Simulation summary

crystal; system; method; remark; change in the electrostatic potential step ΔV (vacuum above minus vacuum below) [V]
heterobilayer of monolayer H-MoTe2 over a polar monolayer of CuBiP2S6; √3×√3 on 1×1 cells, rotated by 30°, the polar layer strained to fit, as the polar layer's dipole switches from away from H-MoTe2 to toward it; HSE06-D3(BJ) on r2SCAN+rVV10 geometries; not checked against measurements; 0.632